At the r2SCAN level, an In atom (bonded to 5 O and 1 H; to 6 O without the defect; 2.12 Å from the defect) at an O vacancy holding one H (charge +1; as H on metal; the missing O was bonded to 2 In and 2 Ga; nearest metals In at 1.9 Å, Ga at 2.0 Å, In at 2.1 Å, Ga at 2.9 Å and Ga at 3.6 Å) in amorphous In-Ga-O with In:Ga = 2:1 (remark: such values missed their lab check, which had only other elements; a learned potential made the glass; includes a lasting rearrangement of the glass) shows a quadrupole coupling C_Q of ¹¹⁵In of 280 MHz and a field-gradient asymmetry η of 0.46.
At the r2SCAN level, an In atom (bonded to 6 O; to 5 O without the defect; 2.85 Å from the defect) at interstitial H (charge +1; as a hydroxyl; nearest metals In at 2.6 Å, In at 2.6 Å, In at 2.9 Å, In at 3.4 Å and In at 3.5 Å) in amorphous In-Zn oxide (In:Zn = 2:1) (remark: such values missed their lab check, which had only other elements; a learned potential made the glass) shows a quadrupole coupling C_Q of ¹¹⁵In of -264 MHz and a field-gradient asymmetry η of 0.65.
According to HSE06 on r2SCAN geometries, an In atom (with a share of the trapped electrons; neighbours O at 2.18, 2.25, 2.28, 2.30 and 2.41 Å; nearest metal In at 3.14 Å; 1.65 Å from the defect) at an O vacancy (charge 0; the missing O was bonded to 3 In; nearest metals In at 1.7 Å, In at 1.8 Å, In at 2.1 Å, In at 3.5 Å and In at 3.8 Å) in amorphous In-Zn oxide (In:Zn = 5:1) (remark: such values missed their lab check, which had only other elements; a learned potential made the glass; it may ionize in a larger cell) has a quadrupole coupling C_Q of ¹¹⁵In of 131 MHz and a field-gradient asymmetry η of 0.24.